Simulation summary

Calculations on Si vacancy in HfSi (space group Pnma) with PBEsol + dilute-defect thermodynamics with r2SCAN vibrations (remark: the same calculation in r2SCAN missed its lab check on diffusion in compounds) yield a log10 of the equilibrium concentration per lattice site at 400 °C (stoichiometric crystal) of -17.0, a log10 of the equilibrium concentration per lattice site at 400 °C (0.2 at.% excess Hf) of -2.4 and a log10 of the equilibrium concentration per lattice site at 400 °C (0.2 at.% excess Si) of -25.9. Calculations on V(Al) in NiAl (space group #221) with r2SCAN + dilute-defect thermodynamics with r2SCAN vibrations (remark: this method missed its lab check on diffusion in compounds) yield a log10 of the equilibrium concentration per lattice site at 400 °C (stoichiometric crystal) of -13.9, a log10 of the equilibrium concentration per lattice site at 400 °C (0.2 at.% excess Al) of -16.9 and a log10 of the equilibrium concentration per lattice site at 400 °C (0.2 at.% excess Ni) of -12.4. With PBEsol + dilute-defect thermodynamics with r2SCAN vibrations, we obtain for Mo(i) in Mo5Si3 (space group #140) (in an open site, not as a dumbbell, lowest such form found) (remark: not checked against measurements) a log10 of the equilibrium concentration per lattice site at 400 °C (stoichiometric crystal) of -42.1, a log10 of the equilibrium concentration per lattice site at 400 °C (0.2 at.% excess Mo) of -39.7 and a log10 of the equilibrium concentration per lattice site at 400 °C (0.2 at.% excess Si) of -44.5. Calculations on Ti substituting for Si and paired with an Si self-interstitial in TiSi (space group #62) (lowest such form found) with PBEsol + dilute-defect thermodynamics with r2SCAN vibrations (remark: not checked against measurements) yield a log10 of the equilibrium concentration per lattice site at 400 °C (stoichiometric crystal) of -40.0, a log10 of the equilibrium concentration per lattice site at 400 °C (0.2 at.% excess Si) of -49.9 and a log10 of the equilibrium concentration per lattice site at 400 °C (0.2 at.% excess Ti) of -29.6. Calculations on Y substituting for Al and paired with an Al self-interstitial in Al3Y (space group #194) (lowest such form found) with RPBE + dilute-defect thermodynamics with r2SCAN vibrations (remark: not checked against measurements) yield a log10 of the equilibrium concentration per lattice site at 400 °C (stoichiometric crystal) of -32.0, a log10 of the equilibrium concentration per lattice site at 400 °C (0.2 at.% excess Al) of -37.7 and a log10 of the equilibrium concentration per lattice site at 400 °C (0.2 at.% excess Y) of -21.4. With PBEsol + dilute-defect thermodynamics with r2SCAN vibrations, we obtain for Si(i) in W5Si3 (space group #140) (Si-Si dumbbell on Si's site, oriented about ⟨001⟩) (remark: not checked against measurements) a log10 of the equilibrium concentration per lattice site at 400 °C (stoichiometric crystal) of -35.8, a log10 of the equilibrium concentration per lattice site at 400 °C (0.2 at.% excess Si) of -32.1 and a log10 of the equilibrium concentration per lattice site at 400 °C (0.2 at.% excess W) of -37.6. Calculations on Si vacancy in Pd2Si (space group P-62m) (site of multiplicity 2 and symmetry -6..) with PBEsol + dilute-defect thermodynamics with r2SCAN vibrations (remark: the same calculation in r2SCAN missed its lab check on diffusion in compounds; the vibrations may not be converged with the k-points; the crystal distorts easily, so it may depend on the cell; may be far off, as the crystal is nearly unstable) yield a log10 of the equilibrium concentration per lattice site at 400 °C (stoichiometric crystal) of -12.8, a log10 of the equilibrium concentration per lattice site at 400 °C (0.2 at.% excess Pd) of -5.4 and a log10 of the equilibrium concentration per lattice site at 400 °C (0.2 at.% excess Si) of -20.2. With r2SCAN + dilute-defect thermodynamics with r2SCAN vibrations, we obtain for interstitial Ni in Al3Ni (space group Pnma) (in an open site, not as a dumbbell, lowest such form found) (remark: not checked against measurements) a log10 of the equilibrium concentration per lattice site at 400 °C (stoichiometric crystal) of -8.5, a log10 of the equilibrium concentration per lattice site at 400 °C (0.2 at.% excess Al) of -13.6 and a log10 of the equilibrium concentration per lattice site at 400 °C (0.2 at.% excess Ni) of -4.6. With PBEsol + dilute-defect thermodynamics with r2SCAN vibrations, we obtain for Zr vacancy in Zr2Si (space group I4/mcm) (remark: the same calculation in r2SCAN missed its lab check on diffusion in compounds) a log10 of the equilibrium concentration per lattice site at 400 °C (stoichiometric crystal) of -27.6, a log10 of the equilibrium concentration per lattice site at 400 °C (0.2 at.% excess Si) of -22.6 and a log10 of the equilibrium concentration per lattice site at 400 °C (0.2 at.% excess Zr) of -33.5. Calculations on V(Al) in CuAl (space group #12) (site of multiplicity 4 and symmetry m, lowest such form found, cell with β = 125°) with r2SCAN + dilute-defect thermodynamics with r2SCAN vibrations (remark: this method missed its lab check on diffusion in compounds) yield a log10 of the equilibrium concentration per lattice site at 400 °C (stoichiometric crystal) of -10.9, a log10 of the equilibrium concentration per lattice site at 400 °C (0.2 at.% excess Al) of -11.5 and a log10 of the equilibrium concentration per lattice site at 400 °C (0.2 at.% excess Cu) of -10.4. Calculations on Si(Ti) in TiSi2 (space group #70) (with a the shortest axis and c the longest) with PBEsol + dilute-defect thermodynamics with r2SCAN vibrations (remark: not checked against measurements) yield a log10 of the equilibrium concentration per lattice site at 400 °C (stoichiometric crystal) of -18.2, a log10 of the equilibrium concentration per lattice site at 400 °C (0.2 at.% excess Si) of -2.7 and a log10 of the equilibrium concentration per lattice site at 400 °C (0.2 at.% excess Ti) of -32.8. Calculations on interstitial Al in RhAl (space group Pm-3m) (Al-Al dumbbell on Al's site, oriented about ⟨01-1⟩) with PBEsol + dilute-defect thermodynamics with r2SCAN vibrations (remark: not checked against measurements) yield a log10 of the equilibrium concentration per lattice site at 400 °C (stoichiometric crystal) of -53.1, a log10 of the equilibrium concentration per lattice site at 400 °C (0.2 at.% excess Al) of -47.0 and a log10 of the equilibrium concentration per lattice site at 400 °C (0.2 at.% excess Rh) of -59.0.